## ScInN2 (space group C2/m), (010) surface, 4.8 Å film
PBEsol results
average nearest-neighbor distance ⟨dNN⟩: 2.180 Å
slab thickness between the outermost nuclei: 3.329 Å
shortest interatomic distance d_min: 2.037 Å

## NiClI (space group R3m, rhombohedral), two-dimensional crystal, 1 layer thick
PBE+D3(BJ) results
average nearest-neighbor distance ⟨dNN⟩: 2.537 Å
thickness between the outermost atoms: 2.826 Å
lattice parameter a: 3.712 Å

## cubic ZrN (001), film 9.1 angstroms in thickness
PBEsol results
average nearest-neighbor distance ⟨dNN⟩: 2.201 Å
slab thickness between the outermost nuclei: 6.894 Å
shortest interatomic distance d_min: 2.122 Å

## GaAlO3 (11-20) (space group R3c, rhombohedral), film 9.9 angstroms in thickness
PBE results
average nearest-neighbor distance ⟨dNN⟩: 1.871 Å
slab thickness between the outermost nuclei: 9.453 Å
shortest interatomic distance d_min: 1.769 Å

## ZrTe2 (space group P-3m1), sheet, 3 layers
PBE+D3(BJ) results
average nearest-neighbor distance ⟨dNN⟩: 2.884 Å
thickness between the outermost atoms: 16.81 Å
mean interlayer d-spacing: 6.570 Å

## SiCO4 (space group C2221), (110) surface, 13.5 Å film
PBE results
average nearest-neighbor distance ⟨dNN⟩: 1.400 Å
slab thickness between the outermost nuclei: 14.34 Å
shortest interatomic distance d_min: 1.194 Å

## NiPt (11-20) (space group R-3m, rhombohedral), film 8.0 angstroms in thickness
PBEsol results
average nearest-neighbor distance ⟨dNN⟩: 2.518 Å
slab thickness between the outermost nuclei: 6.611 Å
shortest interatomic distance d_min: 2.457 Å

## BN (space group P-6m2), sheet, 4 layers
rev-vdW-DF2 results
average nearest-neighbor distance ⟨dNN⟩: 1.450 Å
thickness between the outermost atoms: 9.795 Å
mean interlayer d-spacing: 3.265 Å

## IrPd (11-20) (space group R-3m, rhombohedral), film 9.5 angstroms in thickness
PBEsol results
average nearest-neighbor distance ⟨dNN⟩: 2.636 Å
slab thickness between the outermost nuclei: 8.234 Å
shortest interatomic distance d_min: 2.567 Å

## CrBr3 (space group R-3, rhombohedral), two-dimensional crystal, 3-layer stack
rev-vdW-DF2 results
average nearest-neighbor distance ⟨dNN⟩: 2.503 Å
thickness between the outermost atoms: 15.07 Å
mean interlayer d-spacing: 6.102 Å

## CsCl-type VMn (110), film 11.9 angstroms in thickness
LDA results
remark: doubtful
average nearest-neighbor distance ⟨dNN⟩: 2.390 Å
slab thickness between the outermost nuclei: 9.913 Å
shortest interatomic distance d_min: 2.314 Å

## LaIrSi3 (100) (space group I4mm, tetragonal), film 4.3 angstroms in thickness
PBEsol results
average nearest-neighbor distance ⟨dNN⟩: 2.524 Å
slab thickness between the outermost nuclei: 2.366 Å
shortest interatomic distance d_min: 2.375 Å

## galena (PbS), (001) face, film 15.0 angstroms in thickness
PBE results
average nearest-neighbor distance ⟨dNN⟩: 2.859 Å
slab thickness between the outermost nuclei: 11.81 Å
shortest interatomic distance d_min: 2.814 Å

## TaWMo2Si8 (010) (space group Cmm2, orthorhombic), film 3.9 angstroms in thickness
PBEsol results
average nearest-neighbor distance ⟨dNN⟩: 2.484 Å
slab thickness between the outermost nuclei: 2.457 Å
shortest interatomic distance d_min: 2.434 Å

## Nb2CN (11-20) (space group P3m1, trigonal), film 9.9 angstroms in thickness
PBE results
average nearest-neighbor distance ⟨dNN⟩: 2.022 Å
slab thickness between the outermost nuclei: 8.288 Å
shortest interatomic distance d_min: 1.977 Å

## TaWN2 (11-20) (space group P-6m2, hexagonal), film 5.8 angstroms in thickness
PBE results
average nearest-neighbor distance ⟨dNN⟩: 2.096 Å
slab thickness between the outermost nuclei: 4.225 Å
shortest interatomic distance d_min: 2.040 Å